First-principles data

Compound; Space group; Case; Theory; ΔEc vs Si (HSE06) [eV]; VBO relative to Si (HSE06, positive for a VBM below that of Si) [eV]; Minimum band offset relative to silicon (HSE06) [eV]
Y₃AlO₆; Cmc2₁; (110) face, against: Si; band alignment (HSE06, as a correction to r²SCAN); 4.27; 0.66; 0.66